elpasolite K2NaFeF6: theory against experiment

Lattice constant a: calculated: PBE+U 8.46 Å; r²SCAN 8.27 Å; GGA-PBE 8.462 Å | experiment: 8.323 Å (elpasolite, X-ray diffraction)